First-principles data

Compound, Symmetry, Theory, Result
Ga4PdNiSc2, Amm2, DFT (r2SCAN), field gradient Vzz (Ni) 2.57 ×10²¹ V/m²; field gradient's asymmetry (Ni) 0.58; quadrupole coupling size (Ni) 10.1 MHz; highest NQR line (Ni) 5.30 MHz; field gradient Vzz (Pd) 4.13 ×10²¹ V/m²; field gradient's asymmetry (Pd) 0.25
xenotime-type HoAsO4, -, DFT (r2SCAN), field gradient Vzz (As) -3.68 ×10²¹ V/m²; field gradient's asymmetry (As) 0.00; quadrupole coupling size (As) 27.7 MHz; highest NQR line (As) 13.9 MHz; field gradient Vzz (O) 12.7 ×10²¹ V/m²; field gradient's asymmetry (O) 0.10
Ga2Rh2La3, Pbcm, DFT (r2SCAN), field gradient Vzz (Rh) 15.5 ×10²¹ V/m²; field gradient's asymmetry (Rh) 0.27
PtRhZr2, Amm2, DFT (r2SCAN), field gradient Vzz (Rh) 6.50 ×10²¹ V/m²; field gradient's asymmetry (Rh) 0.40